Calculated properties

Q: What does r²SCAN give for orthorhombic Y<sub>2</sub>RuNiGe<sub>4</sub> (#38) (remark: without LO-TO splitting)?
A: The highest Γ-point phonon frequency is 294 cm^-1.

Task: estimate the GGA-PBEsol result for Ta4Co3Ni (Amm2) (remark: without LO-TO splitting).
Answer: highest Γ-point phonon frequency 243 cm^-1

Q: What does PET-MAD-S 1.6 (machine-learned potential) give for CsHgAlF6 (P312) (remark: without LO-TO splitting)?
A: The highest Γ-point phonon frequency is 554 cm^-1.

Q: What does PET-MAD-S 1.6+D3(BJ) (machine-learned potential) give for tetragonal LuSbO<sub>4</sub> (#141) (remark: without LO-TO splitting)?
A: The highest Γ-point phonon frequency is 845 cm^-1.

Q: What does GGA-PBEsol give for hexagonal Co<sub>4</sub>RhNi (#187) (remark: without LO-TO splitting)?
A: The highest Γ-point phonon frequency is 309 cm^-1.

Task: estimate the rev-vdW-DF2 result for LiYO2 (P4/nmm) (remark: without LO-TO splitting).
Answer: highest Γ-point phonon frequency 722 cm^-1

Q: What does PET-MAD-S 1.6 (machine-learned potential) give for hexagonal Hf<sub>3</sub>Zr<sub>3</sub>PtSb<sub>2</sub> (#189) (remark: without LO-TO splitting)?
A: The highest Γ-point phonon frequency is 185 cm^-1.

Task: estimate the PET-OMat-S (machine-learned potential) result for EuCoRh4P2 (Immm) (remark: without LO-TO splitting).
Answer: highest Γ-point phonon frequency 409 cm^-1